Formula; Case; Functional; Remark; Gallium-69 contact hyperfine constant [MHz]; b(⁶⁹Ga) (axial hf term, A∥ = a + 2b) [MHz]
gallium mononitride (GaN); complex formed by a Ga monovacancy and In on the Ga site, charge 0, spin 3/2, about Cs symmetry, nucleus: Ga with 4 N at 1.92 to 1.95 Å, 5.2 Å from the atom with the most spin, mean of 2 alike; HSE06; the isotropic part lacks core polarization; -32.8; 0.27